With HSE06 on r2SCAN geometries, we obtain for an O atom (bonded to 4 In at 2.11 to 2.28 Å) (the lower in coupling of 2 such) in a-InZnO (In:Zn = 2:1) (quenched sample no. 4, free of defects) (remark: such values missed their lab check; a learned potential made the glass) a ¹⁷O quadrupole coupling constant (C_Q) of 1.91 MHz.

With DFT (r2SCAN), we obtain for an O atom (bonded to 1 Ga and 2 Zn; 1.84 Å from the defect) at interstitial H (charge -1; as a hydroxyl; nearest metals Ga at 2.3 Å, In at 2.8 Å, In at 2.8 Å, In at 2.9 Å and Ga at 2.9 Å) in a-In–Ga–Zn–O with cation ratio In:Ga:Zn = 2:3:1 (remark: such values missed their lab check; a learned potential made the glass; metals trap two of the electrons, and in HSE06 such forms are almost never as stable as charge +1; includes a lasting rearrangement of the glass) a ¹⁷O quadrupole coupling constant (C_Q) of 4.95 MHz and a quadrupolar asymmetry of 0.66.

Calculations on an O atom (bonded to 2 Ga and 1 Zn; 3.98 Å from the defect) at interstitial H (charge +1; as a hydroxyl; nearest metals Ga at 2.3 Å, Zn at 2.3 Å, Ga at 2.7 Å, Ga at 3.0 Å and Ga at 3.6 Å) in a-GaZnO (Ga:Zn = 5:1) with LAK on r2SCAN geometries (remark: such values missed their lab check; a learned potential made the glass) yield a ¹⁷O quadrupole coupling constant (C_Q) of 5.25 MHz.

With DFT (r2SCAN), we obtain for an O atom (bonded to 1 In, 1 Ga and 1 Zn at 1.84 to 2.05 Å) in a-In–Ga–Zn–O with cation ratio In:Ga:Zn = 3:2:1 (quenched sample no. 6, free of defects) (remark: such values missed their lab check; a learned potential made the glass) a ¹⁷O quadrupole coupling constant (C_Q) of 5.34 MHz and a quadrupolar asymmetry of 0.51.

Calculations on an O atom (bonded to 4 In at 2.09 to 2.23 Å) in amorphous-phase In2O3 (quenched sample no. 7, free of defects) with DFT (r2SCAN) (remark: such values missed their lab check; a learned potential made the glass) yield a ¹⁷O quadrupole coupling constant (C_Q) of -2.50 MHz and a quadrupolar asymmetry of 0.87.

Calculations on an O atom (bonded to 4 In; 2.79 Å from the defect) at an O vacancy holding one H (charge +1; as H on metal; the missing O was bonded to 3 In and 1 Ga; nearest metals In at 2.0 Å, In at 2.4 Å, Ga at 2.5 Å, In at 2.6 Å and In at 2.8 Å) in a-InGaO (In:Ga = 3:1) with HSE06 on r2SCAN geometries (remark: such values missed their lab check; a learned potential made the glass; includes a lasting rearrangement of the glass) yield a ¹⁷O quadrupole coupling constant (C_Q) of -2.72 MHz.

Calculations on an O atom (bonded to 1 In, 1 Ga and 2 Zn; to 1 In, 1 Ga and 1 Zn without the defect; 3.02 Å from the defect) at an O vacancy with one H 3.9 Å away (charge -1; as H on metal; the missing O was bonded to 1 In and 2 Ga; the metals nearest to the vacant site are In at 1.4 Å, Ga at 1.7 Å, Zn at 2.2 Å, Ga at 2.8 Å and Zn at 3.6 Å) in a-In–Ga–Zn–O with cation ratio In:Ga:Zn = 1:2:1 with DFT (r2SCAN) (remark: such values missed their lab check; a learned potential made the glass; metals trap two of the electrons, and in HSE06 such forms are almost never as stable as charge +1) yield a ¹⁷O quadrupole coupling constant (C_Q) of 2.28 MHz and a quadrupolar asymmetry of 0.27.

With HSE06 on r2SCAN geometries, we obtain for an O atom (bonded to 2 In and 2 Ga; 3.17 Å from the defect) at an O vacancy (charge +2; the missing O was bonded to 2 In, 1 Ga and 1 Zn; nearest metals In at 2.1 Å, Ga at 2.4 Å, In at 2.7 Å, Zn at 2.7 Å and In at 3.5 Å) in a-In–Ga–Zn–O with cation ratio In:Ga:Zn = 2:1:1 (remark: such values missed their lab check; a learned potential made the glass) a ¹⁷O quadrupole coupling constant (C_Q) of 2.88 MHz.

Calculations on an O atom (bonded to 1 In, 1 Ga and 1 Zn at 1.84 to 2.01 Å) in amorphous In-Ga-Zn oxide (In:Ga:Zn = 1:1:4) (defect-free, quenched sample 6) with HSE06 on r2SCAN geometries (remark: such values missed their lab check; a learned potential made the glass; the sign means little, as η is near 1) yield a ¹⁷O quadrupole coupling constant (C_Q) of 5.33 MHz.

With HSE06 on r2SCAN geometries, we obtain for an O atom (bonded to 2 In and 2 Zn; to 3 In and 1 Zn without the defect; 3.77 Å from the defect) at interstitial H (charge -1; as a hydroxyl; nearest metals Zn at 2.3 Å, Zn at 2.4 Å, Zn at 2.4 Å, In at 2.7 Å and Zn at 2.8 Å) in a-InZnO (In:Zn = 1:3) (remark: such values missed their lab check; a learned potential made the glass; it may ionize in a larger cell; metals trap two of the electrons, and in HSE06 such forms are almost never as stable as charge +1; includes a lasting rearrangement of the glass) a ¹⁷O quadrupole coupling constant (C_Q) of -3.58 MHz.

Calculations on an O atom (bonded to 4 Ga at 1.94 to 2.15 Å) in a-InGaO (In:Ga = 1:5) (quenched sample no. 7, free of defects) with HSE06 on r2SCAN geometries (remark: such values missed their lab check; a learned potential made the glass) yield a ¹⁷O quadrupole coupling constant (C_Q) of -2.61 MHz.

With LAK on r2SCAN geometries, we obtain for an O atom (bonded to 2 Ga and 1 Zn; 3.05 Å from the defect) at an O vacancy holding one H (charge +1; as H on metal; the missing O was bonded to 2 Ga and 2 Zn; nearest metals Zn at 1.9 Å, Ga at 1.9 Å, Zn at 2.4 Å, Ga at 2.4 Å and Zn at 3.4 Å) in a-GaZnO (Ga:Zn = 2:1) (remark: such values missed their lab check; a learned potential made the glass) a ¹⁷O quadrupole coupling constant (C_Q) of 4.87 MHz.

With DFT (r2SCAN), we obtain for an O atom (bonded to 1 In, 2 Ga and 1 Zn; 3.38 Å from the defect) at interstitial H (charge +1; as a hydroxyl; nearest metals Zn at 2.4 Å, Ga at 2.5 Å, Ga at 2.5 Å, In at 2.7 Å and In at 2.8 Å) in amorphous In-Ga-Zn oxide (In:Ga:Zn = 1:4:1) (remark: such values missed their lab check; a learned potential made the glass) a ¹⁷O quadrupole coupling constant (C_Q) of 3.37 MHz and a quadrupolar asymmetry of 0.20.

With DFT (r2SCAN), we obtain for an O atom (bonded to 1 Ga and 3 Zn; 2.99 Å from the defect) at an O vacancy (charge 0; the missing O was bonded to 1 Ga and 3 Zn; nearest metals Zn at 1.5 Å, Ga at 1.7 Å, Zn at 2.2 Å, Zn at 2.2 Å and Zn at 3.3 Å) in amorphous Ga-Zn oxide (Ga:Zn = 1:2) (remark: such values missed their lab check; a learned potential made the glass; the sign means little, as η is near 1) a ¹⁷O quadrupole coupling constant (C_Q) of 1.62 MHz and a quadrupolar asymmetry of 0.96.

Calculations on an O atom (bonded to 4 In; 3.07 Å from the defect) at an O vacancy (charge +2; the missing O was bonded to 3 In; nearest metals In at 2.1 Å, In at 2.1 Å, In at 2.7 Å, Zn at 3.0 Å and In at 3.8 Å) in a-InZnO (In:Zn = 5:1) with DFT (r2SCAN) (remark: such values missed their lab check; a learned potential made the glass) yield a ¹⁷O quadrupole coupling constant (C_Q) of -2.50 MHz and a quadrupolar asymmetry of 0.83.

With HSE06 on r2SCAN geometries, we obtain for an O atom (bonded to 1 Ga and 2 Zn; 2.77 Å from the defect) at an O vacancy holding one H (charge +1; as H on metal; the missing O was bonded to 1 Ga and 2 Zn; nearest metals Ga at 1.7 Å, Zn at 2.0 Å, Zn at 2.2 Å, Zn at 2.9 Å and Zn at 3.8 Å) in amorphous Ga-Zn oxide (Ga:Zn = 1:1) (remark: such values missed their lab check; a learned potential made the glass) a ¹⁷O quadrupole coupling constant (C_Q) of 5.50 MHz.

With HSE06 on r2SCAN geometries, we obtain for an O atom (bonded to 2 In and 1 Zn at 1.97 to 2.06 Å) in amorphous In-Ga-Zn oxide (In:Ga:Zn = 5:1:6) (defect-free, quenched sample 7) (remark: such values missed their lab check; a learned potential made the glass) a ¹⁷O quadrupole coupling constant (C_Q) of 6.61 MHz.

Calculations on an O atom (bonded to 1 In and 2 Ga; 2.95 Å from the defect) at an O vacancy (charge +2; the missing O was bonded to 2 In and 1 Ga; nearest metals Ga at 2.3 Å, In at 2.5 Å, Zn at 2.6 Å, In at 2.9 Å and Zn at 3.2 Å) in amorphous InGaZnO4 generated with a cooling rate of 3 K/ps with DFT (r2SCAN) (remark: such values missed their lab check; a learned potential made the glass; includes a lasting rearrangement of the glass) yield a ¹⁷O quadrupole coupling constant (C_Q) of 5.04 MHz and a quadrupolar asymmetry of 0.28.

Calculations on an O atom (bonded to 4 In; 3.37 Å from the defect) at an O vacancy (charge 0; the missing O was bonded to 4 In; nearest metals In at 1.4 Å, In at 2.1 Å, In at 2.2 Å, In at 2.5 Å and In at 3.8 Å) in amorphous In-Ga-Zn oxide (In:Ga:Zn = 10:1:1) with HSE06 on r2SCAN geometries (remark: such values missed their lab check; a learned potential made the glass; it may ionize in a larger cell) yield a ¹⁷O quadrupole coupling constant (C_Q) of 2.23 MHz.

Calculations on an O atom (bonded to 3 In and 1 Zn at 1.96 to 2.40 Å) in a-In–Ga–Zn–O with cation ratio In:Ga:Zn = 2:1:3 (quenched sample no. 6, free of defects) with DFT (r2SCAN) (remark: such values missed their lab check; a learned potential made the glass; the sign means little, as η is near 1) yield a ¹⁷O quadrupole coupling constant (C_Q) of 2.30 MHz and a quadrupolar asymmetry of 0.96.

Calculations on an O atom (bonded to 3 In at 2.06 to 2.20 Å) in a-InGaO (In:Ga = 2:1) (quenched sample no. 4, free of defects) with DFT (r2SCAN) (remark: such values missed their lab check; a learned potential made the glass) yield a ¹⁷O quadrupole coupling constant (C_Q) of 4.51 MHz and a quadrupolar asymmetry of 0.82.

Calculations on an O atom (bonded to 3 Ga at 1.90 to 1.92 Å) in amorphous-phase Ga2O3 (quenched sample no. 5, free of defects) with HSE06 on r2SCAN geometries (remark: such values missed their lab check; a learned potential made the glass) yield a ¹⁷O quadrupole coupling constant (C_Q) of 5.29 MHz.

With DFT (r2SCAN), we obtain for an O atom (bonded to 1 In, 1 Ga and 1 Zn at 1.83 to 2.08 Å) in a-In–Ga–Zn–O with cation ratio In:Ga:Zn = 3:1:1 (quenched sample no. 8, free of defects) (remark: such values missed their lab check; a learned potential made the glass) a ¹⁷O quadrupole coupling constant (C_Q) of 4.75 MHz and a quadrupolar asymmetry of 0.39.

Calculations on an O atom (bonded to 1 Ga and 3 Zn; to 1 In, 1 Ga and 2 Zn without the defect; 3.44 Å from the defect) at interstitial H (charge -1; as a hydroxyl; nearest metals Zn at 2.6 Å, Zn at 2.6 Å, Zn at 2.6 Å, Ga at 2.7 Å and Zn at 2.7 Å) in amorphous In-Ga-Zn oxide (In:Ga:Zn = 1:3:6) with DFT (r2SCAN) (remark: such values missed their lab check; a learned potential made the glass; metals trap two of the electrons, and in HSE06 such forms are almost never as stable as charge +1; includes a lasting rearrangement of the glass) yield a ¹⁷O quadrupole coupling constant (C_Q) of -2.05 MHz and a quadrupolar asymmetry of 0.81.